First-principles data

According to binary-encounter-Bethe (BEB) theory on Hartree-Fock orbitals with an ωB97M-V threshold, gaseous MeN=CH2 (name: N-methylmethanimine) has a peak value of the total electron ionisation cross-section Q_ion of 7.23 Å². According to HSE06 on r2SCAN geometries, an O atom (bonded to 1 In and 3 Zn; to 4 Zn without the defect; 3.83 Å from the defect) at an O vacancy holding two H (charge +2; as one H on metal and a hydroxyl; the missing O was bonded to 1 Ga and 3 Zn; nearest metals Ga at 1.8 Å, Zn at 2.1 Å, Zn at 2.3 Å, Zn at 2.8 Å and Zn at 3.3 Å) in amorphous mixed oxide of indium, gallium and zinc in the atomic proportions 1:3:6 (remark: such values missed their lab check; a learned potential made the glass; the structure isn't a minimum in HSE06; the sign means little, as η is near 1) has a ¹⁷O quadrupolar coupling constant C_Q of 2.18 MHz. According to LAK ΔSCF on r2SCAN geometries, an O atom (bonded to 3 Al at 1.81 to 1.86 Å; 5.1 Å into the amorphous Al2O3 from the electrode's outer plane) in a stack of amorphous Al₂O₃ film with TaN(001) top and bottom electrodes and 4.8 × 10¹⁴ cm⁻² of extra oxygen (remark: atoms' shifts narrowly missed their lab check; one small model of the interface; the stack has a lower, rebuilt form; the oxide's binding energies are probably too high) has a Fermi-level-referenced O 1s binding energy (calibrated with one measured line) of 532.28 eV. According to HISS, vacant O site in amorphous In₂O₃ (realization no. 1 of the 180-atom cell) (remark: a learned potential made the glass; not checked against measurements; corrected for the glass's own relaxation; a lower path may be missing) has a percolation barrier for migration, referenced to the deepest site, charge +2 of 1.00 eV. According to PBEsol on r2SCAN+rVV10 geometries, a short-circuited capacitor of tetragonal P4mm BaTiO₃(001) with Rh-terminated RhAl(001) electrodes (monodomain ferroelectric of 17 cation planes with BaO terminations, CsCl-type RhAl epitaxially strained to it, atomically sharp interfaces) (remark: the same calculation in r2SCAN+rVV10 missed its lab check; the electrode is strained by up to 5.7%; includes any change in the interface's bonding) has a switching-induced shift of the electron injection barrier (P away from minus toward the electrode) of -0.09 eV. At the r2SCAN on HSE06 geometries level, zinc on the indium site in InGaZnO₄ (No. 10) (Ga and Zn ordered in rows, charge 0, spin 1/2, on the In site with 6 O at a mean 2.19 Å, about C2h symmetry, nucleus: Zn with 6 O at 2.04 to 2.29 Å, part of the defect, 2.04 Å from the atom with the most spin) (remark: the isotropic part lacks core polarization) shows an isotropic hyperfine coupling constant of ⁶⁷Zn of -57.5 MHz and a ⁶⁷Zn dipolar hyperfine coupling T (A∥ = a_iso + 2T) of -13.1 MHz. At the DFT-PBEsol level, rutile TiO2 with 2 Gd for Ti and 1 O vacancy in 12 formula units (lowest arrangement found, stress-free, space group P1, the ideal rutile cell's axes a ≤ b) (remark: not checked against measurements; the rutile cell is partly reconstructed; the rutile cell can't hold a distortion that may lower it; undoped rutile TiO2 comes out much too soft; includes local shifts around the defects) shows an average polar displacement of Ti along a of 0.036 Å, an average b-axis polar displacement of titanium atoms of 0.057 Å and an average polar displacement of Ti along c of 0.015 Å. According to transition-state theory on rev-vdW-DF2//r2SCAN+rVV10, the reaction O-[C6H15Si]* + HfCl4 → O-HfCl3* + [C6H15Si]Cl at a full inhibitor layer of butyl(dimethylamino)dimethylsilane (bound by SiMe2(nBu)(NMe2) + H* → SiC6H15* + C2H7N; 2.1 per nm²), less one molecule per cell, on a-SiO₂ with a surface OH coverage of 4.1 per nm² (1.45 nm² surface unit cell, gas-phase pressure of 10 Pa) (remark: not checked against measurements; one patch of a glass that a learned potential made; the slab has a lower form; with estimated vibrations) has a log10 of the surface reaction rate constant relative to the adsorbed state, k in s⁻¹, T = 250 °C of -1.9. At the DFT-PBEsol level, the band of the symmetric Ru-O stretch of OH bonded to three Ru (mixed with the skeletal bend at Ru bonded to O and 9 Ru; one mode per cell) at the reacting site after the step H2O → OH* + H* (H2O dissociates at a bond to H) on clean Ru(0001) surface (in-plane cell area of 1.0 nm²) (remark: such values missed their lab check in r2SCAN+rVV10; the product may have lower forms) shows a harmonic vibrational wavenumber ν̃ of 453 cm⁻¹. According to HSE06-D3(BJ)//r2SCAN+rVV10, the etch step (*Si)SiHF2 + HF(g) + H2O(g) → *SiH + H2O(g) + SiHF3(g) (HF breaking the last Si-Si back bond, with H2O as the proton's relay) on Si(111) covered by 1 ML H (one per top Si atom) (surface area of 1.15 nm² per cell) (remark: r2SCAN+rVV10 missed its lab check on barriers) has an intrinsic activation energy (relative to the adsorbed reactant) of 1.08 eV, a TS energy relative to separated reactants of 0.31 eV and an activation energy of the reverse reaction, measured from the adsorbed products of 1.87 eV. According to DFT-r2SCAN, H interstitial in amorphous In-Ga-Zn-O (In:Ga:Zn = 1:1:2) (remark: a learned potential made the glass; not checked against measurements; leaves out levels buried in the valence band; some of its traps are shallow in r2SCAN, and may ionise in a larger cell) has a standard deviation over sites of the filled Kohn-Sham defect level (charge -1, as a hydroxyl beside two trapped electrons) of 0.31 eV. At the rev-vdW-DF2 level, solid In(C7H13N2)(Me)2 (C7H13N2 has SMILES CN=C(C)C=C(C)[N-]C) (molecular crystal, space group P21212, hypothetical packing copied from the Al analogue) (remark: this method missed its lab check on differences between like compounds; the real compound may be bridged, and far less volatile; this functional's sublimation energies depend on the pseudopotentials) shows a sublimation energy excluding zero-point and thermal contributions of 100.5 kJ mol⁻¹, an enthalpy of sublimation at 298 K of 93.9 kJ mol⁻¹, a negative of the intermolecular lattice energy of 103.3 kJ mol⁻¹ and a conformational energy change from the in-crystal to the relaxed gas-phase geometry of -2.8 kJ mol⁻¹. According to r2SCAN-D4//ωB97X-D3(BJ), the gas-phase ion-pair formation e⁻ + SiMe3Et → SiMe2Et⁺ + CH3⁻ + e⁻ (remark: not checked against measurements) has a reaction threshold energy from thermochemistry at 0 K of 9.96 eV. According to RPBE ΔSCF on r2SCAN+rVV10 geometries, a C atom (in C2H5; bonded to 3 H and C, and to W of the surface; one of 2 alike) of reacted AlEt3 (split into C2H5Al (on W) and 2 × C2H5 (on W)) on bare W(110) (coverage 0.88 per nm²) (remark: not checked against measurements; other products may be lower) has a core-level C 1s binding-energy shift (relative to C bonded to 3 H and C in gaseous AlEt3, after adding the adsorbate-free surface's work function) of -0.30 eV. According to RPBE on rescaled rev-vdW-DF2 geometries, W in place of one Ti atom 3.8 Å below the Si/Ti-terminated Ti5Si3(0001) surface (remark: the same calculation in rev-vdW-DF2 missed its lab check on pure metals; not fully relaxed) has a substitution energy of W for Ti relative to bulk W and bulk Ti of 0.51 eV. According to one-shot HSE06 on r2SCAN+rVV10 orbitals and geometries, an unsupported 6-cation-layer ZrO₂ (001) slab cleaved from the monoclinic P21/c phase (surface loading of 1 H₂O for every 27 Å² of each face) (remark: not checked against measurements; sensitive to the arrangement of H; the k-mesh can miss a band edge) has a χ (bulk CBM, two-surface average) of 2.49 eV.